Zn₂SnO₄ (dizinc stannate) in P4₁22, No. 91, B replacing Sn (BSn) by HSE06 → nearest-neighbour B–O distance, charge state 0 1.38 Å, boron displacement from the lattice site in the 0 charge state 1.10 Å, nearest-neighbour B–O distance, charge state -1 1.37 Å, boron displacement from the lattice site in the -1 charge state 1.09 Å